rev-vdW-DF2//r²SCAN+rVV10 run on InF₃(011̄2) slab, reaction In(CH3)2* + F* → In vacancy + InF(CH3)2(g) at a top In atom (originally bonded to 6 F), 1.17 nm² cell (remark: not checked against measurements; a state may be metastable) finished: desorption energy of the etch product = 2.53 eV
RPBE//r²SCAN+rVV10 run on fluorinated rutile SnO₂ (110) facet with 9.3 × 10¹⁴ F atoms/cm², reaction SnCl* + 3 F* → Sn vacancy + SnF3Cl(g) at a top Sn atom (originally bonded to 5 O and 1 F), 1.29 nm² cell (remark: not checked against measurements; sensitive to the slab's thickness) finished: desorption energy of the etch product = 2.36 eV